Calculated properties

Task: estimate the PBEsol result for the Ta-W-Co compound TaWCo4 [F-43m] (spin polarization neglected) (remark: doubtful: it includes the strain energy of another functional's geometry).
Answer: energy difference ΔE relative to the calculation started from ferromagnetic (FM) order 0.95 meV per Co atom

Q: What does revPBE give for Sn2GeSi [Pm]?
A: The density of states within about 0.4 eV of the Fermi energy is 0.090 states/eV per atom.

In experiments on TiO2 (P42/mnm), the shear modulus is 109.48 GPa (rutile, single crystal, 298 K, Hill average from single-crystal constants, Brillouin scattering), the Young's modulus is 284.2 GPa (rutile, polycrystal, 298 K), the C11 is 271.43 GPa (rutile, single crystal, 298 K), the C12 is 177.96 GPa (rutile, single crystal, 298 K), the C13 is 146 GPa (rutile, 298 K) and the C33 is 484 GPa (rutile, single crystal, 293 K).
Task: estimate the PET-MAD-S 1.6 (machine-learned potential) result for rutile (TiO2).
Answer: Voigt–Reuss–Hill shear modulus 118.0 GPa, polycrystalline Young's modulus (Hill) 299.6 GPa, elastic stiffness coefficient c11 278.9 GPa, elastic stiffness coefficient c12 173.8 GPa, elastic stiffness coefficient c13 151.0 GPa and elastic stiffness coefficient c33 477.7 GPa

In experiments on MgF2 (P42/mnm), the band gap is 12.2 eV.
Task: estimate the HSE06@PBE result for rutile MgF2.
Answer: calculated band gap 9.11 eV